{"compound": "CoFeSbO6", "space_group": "P-31c", "method": "hybrid DFT (HSE06)", "calculated band gap [eV]": 1.94}
{"compound": "orthorhombic NbPdB", "space_group": "Cmcm, No. 63", "method": "DFT (r2SCAN)", "interband ε2 (3 eV)": 20, "interband ε2 (5 eV)": 9.8}
{"compound": "monoclinic CsAg5F8", "space_group": "C2/m, No. 12", "method": "DFT (r2SCAN)", "spin polarisation of current [%]": -100}
{"compound": "tetragonal La5Pt2As", "space_group": "I4/mcm, No. 140", "method": "DFT (r2SCAN)", "electrons per atom (filled shells, As 4s)": 1.6, "band centre from the Fermi level (filled shells, As 4s) [eV]": -10.77, "electrons per atom (filled shells, As 4p)": 3.8, "band centre from the Fermi level (filled shells, As 4p) [eV]": -2.83}
{"compound": "monoclinic La5Ir2Zn5", "space_group": "C2/m, No. 12", "method": "DFT (r2SCAN)", "plasma frequency [eV]": 2.71, "rms Fermi velocity [×10⁵ m/s]": 2.82, "resistivity times mean free path [×10⁻¹⁶ Ω m²]": 20.3, "lowest plasma frequency [eV]": 2.48, "highest plasma frequency [eV]": 3.06, "resistivity times mean free path along best axis [×10⁻¹⁶ Ω m²]": 16.5}
{"compound": "tetragonal FePd8", "space_group": "I4/mmm, No. 139", "method": "DFT (r2SCAN)", "magnetisation [T]": 0.56, "spin polarisation at Fermi level [%]": -64}
{"compound": "tetragonal RbZnIn2Br5", "space_group": "I4/mcm, No. 140", "method": "r2SCAN+rVV10 shifted to the HSE06 gap", "refractive index at 589 nm (across c)": 2.34, "refractive index at 589 nm (along c)": 2.24}
{"compound": "cubic SrMg3Rh", "space_group": "Pm-3m, No. 221", "method": "DFT (r2SCAN)", "mean Bader basin volume (Sr) [Å³]": 23.9, "mean Bader basin volume (Mg) [Å³]": 12.3, "mean Bader basin volume (Rh) [Å³]": 67.9}